Calculated properties

compound, symmetry, theory, result
BaCaHg₂F₈, "I-4m2, tetragonal", r2SCAN + SOC, spin-splitting energy ΔE (VB) 8 meV; linear spin-splitting coefficient for holes 0.07 eV Å; spin-splitting energy ΔE (CB) 0.00 meV
AgBO₂, "C2/c, monoclinic", r2SCAN + SOC, spin-splitting energy ΔE (VB) 0.00 meV; linear spin-splitting coefficient for holes 0.00 eV Å; spin-splitting energy ΔE (CB) 0.00 meV; linear spin-splitting coefficient of the conduction band 0.00 eV Å
IrHCl₄, "C2/c, monoclinic", r2SCAN + SOC, spin-splitting energy ΔE (VB) 0.00 meV; linear spin-splitting coefficient for holes 0.00 eV Å; spin-splitting energy ΔE (CB) 0.00 meV; linear spin-splitting coefficient of the conduction band 0.00 eV Å
SrSc2Se4, P2/m, r2SCAN + SOC, spin-splitting energy ΔE (VB) 0.00 meV; linear spin-splitting coefficient for holes 0.00 eV Å; spin-splitting energy ΔE (CB) 0.00 meV; linear spin-splitting coefficient of the conduction band 0.00 eV Å
C₁₁H₁₂O₅S, "P-1, triclinic", r2SCAN + SOC, spin-splitting energy ΔE (VB) 0.00 meV; linear spin-splitting coefficient for holes 0.00 eV Å; spin-splitting energy ΔE (CB) 0.00 meV; linear spin-splitting coefficient of the conduction band 0.00 eV Å
Sr₄PtZr₃O₁₂, "P-1, triclinic", r2SCAN + SOC, spin-splitting energy ΔE (VB) 0.00 meV; linear spin-splitting coefficient for holes 0.00 eV Å; spin-splitting energy ΔE (CB) 0.00 meV; linear spin-splitting coefficient of the conduction band 0.00 eV Å
CsBaNbSe₄, "P2₁/m, monoclinic", r2SCAN + SOC, spin-splitting energy ΔE (VB) 0.00 meV; linear spin-splitting coefficient for holes 0.00 eV Å; spin-splitting energy ΔE (CB) 0.00 meV; linear spin-splitting coefficient of the conduction band 0.00 eV Å
K₂Pd₃Te₄, "Fmmm, orthorhombic", r2SCAN + SOC, spin-splitting energy ΔE (VB) 0.00 meV; linear spin-splitting coefficient for holes 0.00 eV Å; spin-splitting energy ΔE (CB) 0.00 meV; linear spin-splitting coefficient of the conduction band 0.00 eV Å
WMoTe₂Se₂, "P3m1, trigonal", r2SCAN + SOC, spin-splitting energy ΔE (VB) 0.00 meV; spin-splitting energy ΔE (CB) 66 meV
KLiBeH4, P21/m, r2SCAN + SOC, spin-splitting energy ΔE (VB) 0.00 meV; linear spin-splitting coefficient for holes 0.00 eV Å; spin-splitting energy ΔE (CB) 0.00 meV; linear spin-splitting coefficient of the conduction band 0.00 eV Å
KTlBr₄, "Pnna, orthorhombic", r2SCAN + SOC, spin-splitting energy ΔE (VB) 0.00 meV; linear spin-splitting coefficient for holes 0.00 eV Å; spin-splitting energy ΔE (CB) 0.00 meV; linear spin-splitting coefficient of the conduction band 0.00 eV Å
ZnSb₄(NH₃)₆S₇, "P-1, triclinic", r2SCAN + SOC, spin-splitting energy ΔE (VB) 0.00 meV; linear spin-splitting coefficient for holes 0.00 eV Å; spin-splitting energy ΔE (CB) 0.00 meV; linear spin-splitting coefficient of the conduction band 0.00 eV Å